First-principles data

amorphous InGaZnO4 of low density (5.24 g/cm³), O atom (bonded to 2 Ga and 1 Zn; 2.96 Å from the defect) at an O vacancy holding two H (charge +2; as one H on metal and a hydroxyl; the missing O was bonded to 2 Ga and 2 Zn; nearest metals Ga at 1.8 Å, Ga at 1.9 Å, Zn at 2.6 Å, Zn at 3.4 Å and Zn at 3.6 Å); HSE06 on r²SCAN geometries (remark: such values missed their lab check; a learned potential made the glass; includes a lasting rearrangement of the glass); nuclear quadrupole coupling constant C_Q of ¹⁷O 5.42 MHz